Calculated properties

Within r2SCAN + spin-orbit coupling, Ba2Hg(BO3)2 (C2/m) is found to have a valence spin splitting of 0.00 meV, a valence spin splitting coefficient α of 0.00 eV Å, a conduction spin splitting of 0.00 meV and a conduction spin splitting coefficient α of 0.00 eV Å.
monoclinic C12H14N6O (Cc) was studied in r2SCAN + spin-orbit coupling, where its valence spin splitting equals 0.00 meV and its conduction spin splitting equals 0.00 meV.
orthorhombic antiperovskite Ca3PN was studied in r2SCAN + spin-orbit coupling, where its valence spin splitting equals 0.00 meV, its valence spin splitting coefficient α equals 0.00 eV Å, its conduction spin splitting equals 0.00 meV and its conduction spin splitting coefficient α equals 0.00 eV Å.
Within r2SCAN + spin-orbit coupling, monoclinic Cs2Ga3(As3O10)(AsO4)2 (C2/c) is found to have a valence spin splitting of 0.00 meV, a valence spin splitting coefficient α of 0.00 eV Å, a conduction spin splitting of 0.00 meV and a conduction spin splitting coefficient α of 0.00 eV Å.
Within r2SCAN + spin-orbit coupling, monoclinic Rb2Ag2SrCl6 (C2/m) is found to have a valence spin splitting of 0.00 meV, a valence spin splitting coefficient α of 0.00 eV Å, a conduction spin splitting of 0.00 meV and a conduction spin splitting coefficient α of 0.00 eV Å.
Within r2SCAN + spin-orbit coupling, orthorhombic BeIBr (Ima2) is found to have a valence spin splitting of 7 meV, a valence spin splitting coefficient α of 0.11 eV Å and a conduction spin splitting of 22 meV.
monoclinic Sc2O(TeO3)2 (C2/c) was studied in r2SCAN + spin-orbit coupling, where its valence spin splitting equals 0.00 meV, its valence spin splitting coefficient α equals 0.00 eV Å, its conduction spin splitting equals 0.00 meV and its conduction spin splitting coefficient α equals 0.00 eV Å.
Within r2SCAN + spin-orbit coupling, hexagonal Li3Nb7O19 (P63/m) is found to have a valence spin splitting of 0.00 meV, a valence spin splitting coefficient α of 0.00 eV Å, a conduction spin splitting of 0.00 meV and a conduction spin splitting coefficient α of 0.00 eV Å.